compound  space group  case  theory  result
Mg8Bi(100)  I4/mmm  14.6 Å thin film  r²SCAN  DOS within ~0.2 eV of EF 0.386 states/eV per atom
Y4ZnAl  P4/mmm  (101) surface, 10.1 Å film  PBEsol  DOS within ~0.2 eV of EF 1.280 states/eV per atom
CoPdP(100)  P4/nmm  5.3 Å thin film  r²SCAN  DOS within ~0.2 eV of EF 0.520 states/eV per atom
Y3Au2Ge4(010)  C2/m  4.4 Å thin film  r²SCAN  DOS within ~0.2 eV of EF 0.311 states/eV per atom
Ir3Co  R-3m  -  BEEF-vdW  DOS within ~0.2 eV of EF 1.036 states/eV per atom; mean Fermi velocity ⟨vF⟩ 5.021 10⁵ m/s; spin polarization near the Fermi level -14.64 %; highest spin magnetic moment among all atomic sites 1.538 μ_B
Ti4NbCN4(001)  I4/mmm  10.6 Å thin film  HSE06  DOS within ~0.2 eV of EF 0.334 states/eV per atom
HfTiV2Se8  C2/m  two-dimensional (2D) nanosheet, layer count 2  r²SCAN+D3(BJ)  DOS within ~0.2 eV of EF 0.283 states/eV per atom; spin polarization near the Fermi level 63.49 %; highest spin magnetic moment among all atomic sites 1.409 μ_B
IrPdSi2(110)  Pmc21  9.0 Å thin film  vdW-DF  DOS within ~0.2 eV of EF 0.403 states/eV per atom